DFT results

Q: What does HSE06 give for a defect pair of a substitutional Sn dopant and a substitutional O dopant (Sn$_{\mathrm{C}}$–O$_{\mathrm{C}}$) in diamond (C) (charge +1, spin 1/2, about Cs symmetry, nucleus: Sn with 1 O at 1.88 Å and 5 C at 1.88 to 2.58 Å, part of the defect, 2.61 Å from the atom with the most spin) (remark: the isotropic part lacks core polarization)?
A: The principal ¹¹⁹Sn hyperfine value (smallest in size) is 97.0 MHz, the principal ¹¹⁹Sn hyperfine value (middle in size) is 131 MHz and the principal ¹¹⁹Sn hyperfine value (largest in size) is 144 MHz.

Task: estimate the HSE06 result for a defect pair of a substitutional Zn impurity at the Sn site and a substitutional Sb impurity at the Sn site (Zn$_{\mathrm{Sn}}$–Sb$_{\mathrm{Sn}}$) in tetragonal rutile SnO$_{2}$ (charge 0, spin 1/2, about Cs symmetry, nucleus: Sn with 6 O at 2.00 to 2.13 Å, 2.13 Å from the atom with the most spin) (remark: the isotropic part lacks core polarization).
Answer: principal ¹¹⁹Sn hyperfine value (smallest in size) 138 MHz, principal ¹¹⁹Sn hyperfine value (middle in size) 141 MHz and principal ¹¹⁹Sn hyperfine value (largest in size) 156 MHz